DFT-r2SCAN predicts that La4 O9 Y2 [P3m1] (remark: without LO-TO splitting) has a highest optical phonon frequency at Γ of 559 1/cm.

DFT-r2SCAN predicts that Ge2 Nb2 Sc1 Y1 [P4mm] has an a-axis lattice constant of 3.978 angstrom, a c lattice constant of 7.644 angstrom, a crystal density of 6.383 g cm⁻³ and a mean nearest-neighbour distance of 2.823 angstrom.